Computed values

crystal  symmetry  case  method  remark  spin density integrated over the atom's Voronoi cell [electrons]
3C-SiC  F-43m  Ga on Si's site, 3C polytype, charge 0, spin 1/2, about C3v symmetry, nucleus: Si with 4 C at 1.88 to 1.89 Å, 3.47 Å from the atom with the most spin, mean of 3 alike  PBEsol on HSE06 geometries  -  0.001
polar orthorhombic HfO2  Pca2_1, #29  Hf-site Al adjacent to O-site F, charge +1, spin 1/2, on the O site with 3 Hf at a mean 2.10 Å, about C1 symmetry, nucleus: Hf with 7 O at 2.01 to 2.55 Å, 2.55 Å from the atom with the most spin  r²SCAN on HSE06 geometries  a lower, rearranged state exists; the electron may be partly the host's own  -0.002